DFT results

ordered Sn$_{0.625}$Ge$_{0.375}$ (P-43m), +1.2% biaxial strain in the (001) plane by DFT (PBE) => electronic density of states near the Fermi level (within about 0.2 eV) 0.082 states/eV per atom, elastic strain energy 1.955 meV per atom, ⟨σ$_∥$⟩ (tension positive) 0.780 GPa